Computed values

When a Ga atom (bonded to 4 O; 3.14 Å from the defect) at an O vacancy (charge 0; the missing O was bonded to 2 Ga and 1 Zn; nearest metals Ga at 1.3 Å, Zn at 1.9 Å, Ga at 2.5 Å, Ga at 3.1 Å and Zn at 3.4 Å) in a-InGaZnO4 is calculated with LAK on r2SCAN geometries (remark: such values missed their lab check; a learned potential made the glass; the sign means little, as η is near 1), the ⁷¹Ga C_Q is 17.5 MHz.